r²SCAN+rVV10 gives the reaction Hf(NMe2)4 → C8H23HfN4* + H* (by C-H scission; Hf(NMe2)4 = tetrakis(dimethylamido)hafnium) at a full inhibitor layer of methanesulfonic acid (bound by MeSO3H → CH3SO3* + ½ H2; 6.1 per nm²) on W (110), bare (1.48 nm² cell) (remark: an inhibitor lifts off the surface, over an unknown barrier; an unconfirmed saddle; includes a rearrangement of the surface; the inhibitors move aside, over an unknown barrier) a partial charge of the reacting W atom at the transition state from Bader analysis of 0.17 e, a partial charge of the reacting C atom at the transition state from Bader analysis of 0.59 e and a partial charge of the reacting H atom at the transition state from Bader analysis of -0.26 e.